Calculated properties

tribarium silicate (I4/mcm, no. 140), Fe-on-Si substitution (Fe_Si), 1 of 4 replaced
functional: DFT (PBEsol)
M_tot per cell: 4 μ_B
largest on-site spin moment: 2.740 μ_B

Cu₂Cr₃AsS₈ (R3̄m, no. 166), neutral As-on-Cr antisite defect (As_Cr), calculated in a cell of 28 atoms
functional: HISS
M_tot per cell: 12.99 μ_B
largest on-site spin moment: 2.866 μ_B

Sr2NbN3 (C2/c), Si substituting for N (site 3 of 4), 1 in 12
functional: TASK
M_tot per cell: 1.004 μ_B
largest on-site spin moment: 0.243 μ_B

magnesium metagermanate ilmenite, Zn-on-Ge substitution (Zn_Ge), 1 of 8 replaced
functional: DFT (PBEsol)
M_tot per cell: 2 μ_B
largest on-site spin moment: 0.218 μ_B

In₄Ga₂Te₃Se₃ (P3m1, no. 156), neutral Ga-on-Se antisite defect (Ga_Se) (site 2 of 3), calculated in a cell of 36 atoms
functional: rVV10
remark: doubtful: the moment doesn't fit the electron count, so bands are partly filled on this k-mesh
M_tot per cell: 0.750 μ_B
largest on-site spin moment: 0.128 μ_B

strontium fluorotitanate (Fm3̄m, no. 225), vanadium-on-Ti substitution, 1 of 4 replaced
functional: DFT (PBEsol)
M_tot per cell: 1 μ_B
largest on-site spin moment: 0.942 μ_B

BaCaSn2O6 (Pmn21), neutral Sn vacancy, 40-atom cell
functional: r2SCAN meta-GGA
M_tot per cell: 4 μ_B
largest on-site spin moment: 0.652 μ_B

indium gallium aluminum antimonide InGa₂AlSb₄ (P4̄m2, no. 115), neutral vacancy on the Ga sublattice (V_Ga), calculated in a cell of 32 atoms
functional: DFT (PBEsol)
remark: doubtful
M_tot per cell: 0.182 μ_B
largest on-site spin moment: 0.012 μ_B

orthorhombic calcium zirconium trioxide, Ta-on-Ca substitution (Ta_Ca), 1 of 8 replaced
functional: vdW-DF
M_tot per cell: 1 μ_B
largest on-site spin moment: 0.561 μ_B

InGa4N5 (Imm2), Si substituting for N (next to 2 Ga and 2 In), 1 in 15
functional: r2SCAN meta-GGA
M_tot per cell: 1 μ_B
largest on-site spin moment: 0.227 μ_B

AgCuCdSiSe₄ (I4̄, no. 82), Bi-on-Cd substitution (Bi_Cd), 1 of 4 replaced
functional: WC
remark: doubtful
M_tot per cell: 0.189 μ_B
largest on-site spin moment: 0.044 μ_B

orthorhombic CuGeO3 (Pmma), Ru substituting for Ge, 25% Ru
functional: r2SCANh
remark: not the ground state; doubtful
M_tot per cell: 4 μ_B

PtV2Te6, Sb substituting for Te (next to 1 Pt and 2 V) in a sheet, 1 in 18
functional: HSE06 hybrid DFT
remark: doubtful
M_tot per cell: 8.929 μ_B

calcium aluminum selenide Ca₂Al₂Se₅ (P3̄m1, no. 164), P-on-Se substitution (P_Se) (6-fold site), 1 of 20 replaced
functional: PBEsol+D3(BJ)
remark: doubtful: the moment doesn't fit the electron count, so bands are partly filled on this k-mesh
M_tot per cell: 0.555 μ_B
largest on-site spin moment: 0.118 μ_B

stannite-type Cu2ZnSnS4, Re incorporated on the Sn sublattice, sublattice concentration 1/5
functional: mBEEF
M_tot per cell: 0.999 μ_B
largest on-site spin moment: 0.583 μ_B

ilmenite-type lithium metaniobate, Pb-on-Nb substitution (Pb_Nb), 1 of 8 replaced
functional: r2SCAN+rVV10
M_tot per cell: 1 μ_B
largest on-site spin moment: 0.164 μ_B

lanthanum manganese gallium sulfide La₃MnGaS₇ (P6₃, no. 173), neutral O at an interstitial site (Oᵢ), calculated in a cell of 24 atoms
functional: LDA+U
remark: not the ground state
M_tot per cell: 10 μ_B
largest on-site spin moment: 4.426 μ_B

YAgSSe (R3̄m, no. 166), P-on-S substitution (P_S), 1 of 8 replaced
functional: WC
remark: doubtful: the moment doesn't fit the electron count, so bands are partly filled on this k-mesh
M_tot per cell: 0.778 μ_B
largest on-site spin moment: 0.136 μ_B

tin zinc selenide SnZnSe₂ (Pmmn, no. 59), neutral O at an interstitial site (Oᵢ), calculated in a cell of 32 atoms
functional: r2SCAN meta-GGA
remark: doubtful: the moment doesn't fit the electron count, so bands are partly filled on this k-mesh
M_tot per cell: 0.887 μ_B
largest on-site spin moment: 0.095 μ_B

wolframite nickel tungsten oxide, Pt-on-Ni substitution (Pt_Ni), 1 of 4 replaced
functional: PBEsol+SOC
remark: doubtful: the moment doesn't fit the electron count, so bands are partly filled on this k-mesh
M_tot per cell: 4.361 μ_B
largest on-site spin moment: 1.359 μ_B
largest absolute orbital contribution to an atom's magnetic moment: 0.143 μ_B

potassium vanadium chloride KVCl₆ (F4̄3m, no. 216), W-on-vanadium substitution (W_V), 1 of 4 replaced
functional: HLE17
M_tot per cell: 1 μ_B
largest on-site spin moment: 0.552 μ_B

tin titanium oxide Sn₂TiO₄ (P4₂/mbc, no. 135), W-on-Ti substitution (W_Ti), 1 of 4 replaced
functional: r2SCAN meta-GGA
remark: doubtful
M_tot per cell: 0.500 μ_B
largest on-site spin moment: 0.191 μ_B

In3Al5P8 (R3m), Ni substituting for Al (site 4 of 5), 1 in 20
functional: r2SCAN+rVV10
remark: doubtful: the moment doesn't fit the electron count, so bands are partly filled on this k-mesh
M_tot per cell: 2.725 μ_B
largest on-site spin moment: 1.338 μ_B

C40 chromium disilicide, Y-on-Cr substitution (Y_Cr), 1 of 9 replaced
functional: mBJ
remark: doubtful: the moment doesn't fit the electron count, so bands are partly filled on this k-mesh
M_tot per cell: 0.898 μ_B
largest on-site spin moment: 0.172 μ_B

cesium manganese iodide Cs₃MnI₅ (I4/mcm, no. 140), neutral I interstitial (Iᵢ), calculated in a cell of 36 atoms
functional: r2SCAN meta-GGA
M_tot per cell: 19 μ_B
largest on-site spin moment: 4.513 μ_B

LiTlZnSe2 (P3m1), Sb substituting for Se (next to 1 Li and 3 Zn), 1 in 12
functional: HSE06 hybrid DFT
remark: doubtful
M_tot per cell: 0.500 μ_B
largest on-site spin moment: 0.172 μ_B

La₃SbO₇ (Cmcm, no. 63), neutral vacancy on the La sublattice (V_La) (7-fold site), calculated in a cell of 44 atoms
functional: r2SCAN meta-GGA
M_tot per cell: 3 μ_B
largest on-site spin moment: 0.668 μ_B

V3CrSnTe8 (R3m), neutral Te vacancy (next to 1 Sn and 3 V), 26-atom cell
functional: HSE06 hybrid DFT
M_tot per cell: 18 μ_B
largest on-site spin moment: 3.498 μ_B

magnesium dioxide (Pa3̄, no. 205), Nb-on-Mg substitution (Nb_Mg), 1 of 8 replaced
functional: DFT (PBEsol)
M_tot per cell: 3 μ_B
largest on-site spin moment: 0.593 μ_B

lithium magnesium hydride LiMgH₃ (R3̄, no. 148), Co-on-Li substitution (Co_Li), 1 of 8 replaced
functional: PBEsol+SOC
M_tot per cell: 1.999 μ_B
largest on-site spin moment: 1.578 μ_B
largest absolute orbital contribution to an atom's magnetic moment: 0.089 μ_B

beta-magnesium molybdate (C2/m, no. 12), Ag-on-Mg substitution (Ag_Mg) (site 1 of 2), 1 of 4 replaced
functional: DFT-LDA
M_tot per cell: 1 μ_B
largest on-site spin moment: 0.438 μ_B

InGaPAs (R3m), neutral As vacancy (site 2 of 4), 48-atom cell
functional: r2SCAN+D3(BJ)
remark: doubtful: the moment doesn't fit the electron count, so bands are partly filled on this k-mesh
M_tot per cell: 0.750 μ_B
largest on-site spin moment: 0.072 μ_B